Computed values

crystal; method; remark; activation energy for surface diffusion by hopping, second-lowest-barrier direction [eV]
single fluorine adatom on a bare RuAl(110) surface; r2SCAN+rVV10; "this method missed its lab check on barriers; the program warned about an electronic state; the slab's magnetism may be an artefact"; 0.611